According to LDA, In substituting for Al in YZn2Al2 (I4/mmm) (1 in 10) has a near-Fermi-level density of states (DOS, window half-width ≈ 0.4 eV) of 0.279 states/eV per atom. At the MS1 level, the (001) face of monoclinic Ce2Br5 (No. 11) (thickness t = 13.4 Å) (remark: doubtful: it includes the strain energy of another functional's geometry) shows a surface energy of 0.01 J/m2.